Calculated properties

Hf2Ni2Ga (space group P4/mbm, No. 127) by HSE06 → density of states N(E) averaged over approximately E_F ± 0.2 eV 0.455 states/eV per atom
(110)-oriented Au5Cu surface (space group P4/mmm, No. 123), 8.1 Å film by OFR2 → density of states N(E) averaged over approximately E_F ± 0.2 eV 0.323 states/eV per atom
Au2Sn3 (space group R-3c, No. 167) by HSE06 → density of states N(E) averaged over approximately E_F ± 0.2 eV 0.358 states/eV per atom
(110)-oriented Sr3CaZn2 surface (space group P4mm, No. 99), 5.4 Å film by HSE06 → density of states N(E) averaged over approximately E_F ± 0.2 eV 0.955 states/eV per atom